Calculated properties

orthorhombic K$_4$FrCl$_5$ (Immm) was studied in r²SCAN+rVV10, where its electron effective mass m$_e$* along the a direction equals 0.41 mₑ, its electron mass parallel to the b-axis equals 0.44 mₑ and its conduction-band effective mass along c equals 0.50 mₑ.

orthorhombic HgMg$_2$ (Pnma) was studied in r²SCAN, where its ρ × λ (worst axis) equals 13.0 ×10⁻¹⁶ Ω m².

Ca2LaN (P4/nmm) was studied in r²SCAN+rVV10, where its imaginary part of the interband dielectric function at 0.5 eV equals 49, its imaginary part of the interband dielectric function at 0.75 eV equals 22, its imaginary part of the interband dielectric function at 1 eV equals 16, its imaginary part of the interband dielectric function at 1.25 eV equals 13, its imaginary part of the interband dielectric function at 1.5 eV equals 11 and its imaginary part of the interband dielectric function at 2 eV equals 4.2.

tetragonal Al$_4$AuCu$_3$Sr$_2$ (P$\bar{4}$m2) was studied in r²SCAN, where its volume equals 19.7 Å3/atom.

RbZn2InBr6 (C2/c) was studied in r²SCAN+rVV10, where its computed electronic band gap equals 3.70 eV.

Within r²SCAN, monoclinic Ru$_2$Y$_2$B$_2$C (C2/m) is found to have a ρ × λ (worst axis) of 60.2 ×10⁻¹⁶ Ω m².

Within r²SCAN+rVV10, monoclinic GaTl$_5$Br$_6$ (C2/m) is found to have an E$_f$ of -0.84 eV/atom.

Within r²SCAN+U, triclinic Pu$_3$ZnBa$_4$O$_{12}$ (P$\bar{1}$) is found to have a 5f orbital population per Pu atom (occupied states) of 4.8, a Pu 5f-band center vs. VBM (occupied states) of -1.77 eV, a 2p orbital population per O atom (occupied states) of 4.9 and an O 2p-band center vs. VBM (occupied states) of -2.76 eV.

Within r²SCAN+rVV10, monoclinic In$_2$P$_2$S$_6$ (Pc) is found to have an E$_f$ of -0.41 eV/atom.

monoclinic HgBaNa$_2$F$_8$ (P2/m) was studied in r²SCAN shifted to the HSE06 gap, where its 589 nm refractive index along an indicatrix axis inclined at 23° to a equals 1.68, its refractive index along the b axis at 589 nm equals 2.25 and its index of refraction at 589 nm for light polarized 28° from the c-axis equals 2.21.

Within r²SCAN, orthorhombic MnMo$_3$B$_3$ (Cmcm) is found to have a nearest-neighbour spacing d(B–B) of 1.85 Å, a first-neighbor distance r(Mn–B) of 2.12 Å and a first-neighbor distance r(Mo–B) of 2.31 Å.

Within r²SCAN+U, monoclinic V$_2$NaCl$_6$ (C2/m) is found to have a 3d orbital population per V atom (occupied states) of 3.5, a band center ε_3d − E$_F$ of occupied V states of -1.94 eV, a 3p orbital population per Cl atom (occupied states) of 5.5 and a band center ε_3p − E$_F$ of occupied Cl states of -3.67 eV.

Within r²SCAN, monoclinic Y$_6$SiSe$_2$S$_3$ (C2/m) is found to have a reflection dip wavelength λ$_{dip}$ of 620 nm and a reflectance at the dip of 16 %.

cubic ZnIrRhFe (F$\bar{4}$3m) was studied in r²SCAN, where its imaginary part of the interband dielectric function at 3 eV equals 19 and its imaginary part of the interband dielectric function at 5 eV equals 6.6.

Within r²SCAN, tetragonal Hg$_2$Na$_3$ (P4$_2$/mnm) is found to have a reflectivity (450 nm) of 66 %, a reflectivity (550 nm) of 75 %, a reflectivity (633 nm) of 82 % and a reflectivity (650 nm) of 82 %.

monoclinic GdTl$_3$S$_3$ (P2$_1$/m) was studied in r²SCAN+rVV10 shifted to the HSE06 gap, where its computed absorption edge offset above E$_g$ equals 0.74 eV, its energy at which direct absorption first reaches 10 per micrometre equals 2.69 eV, its α$_{direct}$ at λ = 589 nm equals 0.00 per μm and its theoretical maximum power conversion efficiency of a 0.5 μm thick solar cell from direct absorption equals 10.3 %.